Simulation summary

* cesium palladium fluoride (Cs2PdF5) [P4/mmm]: HSE sizes of the largest moments within atomic spheres (Pd) 0.56 μB
* iron palladium oxide (FePd3O6) [Cmmm]: HSE sizes of the largest moments within atomic spheres (Fe) 3.55 μB
* C6H12CuN4OS2 [Cc]: HSE sizes of the largest moments within atomic spheres (Cu) 0.72 μB
* thallium vanadium bromide (Tl2VBr5) [Cmcm]: HSE sizes of the largest moments within atomic spheres (V) 1.84 μB
* hafnium tantalum telluride (HfTa2Te6) [C2/m]: HSE sizes of the largest moments within atomic spheres (Ta) 0.44 μB
* Fe2Si3 [P-4c2]: HSE sizes of the largest moments within atomic spheres (Fe) 1.68 μB
* RaMn(SO4)2 [C2/m]: HSE sizes of the largest moments within atomic spheres (Mn) 4.26 μB
* scandium vanadium fluoride (ScVF7) [Cmcm]: HSE sizes of the largest moments within atomic spheres (V) 0.75 μB
* samarium manganese oxide (SmMn2O5) [Pbam]: HSE (remark: 4f moments left out) sizes of the largest moments within atomic spheres (Mn) 3.28 μB
* yttrium palladium bromide (Y7PdBr12) [R-3]: HSE sizes of the largest moments within atomic spheres (Y) 0.28 μB
* tungsten oxide (W17O47) [P2/m]: HSE sizes of the largest moments within atomic spheres (W) 0.40 μB
* lithium molybdenum oxide (LiMo3O8) [C2/m]: HSE sizes of the largest moments within atomic spheres (Mo) 1.64 μB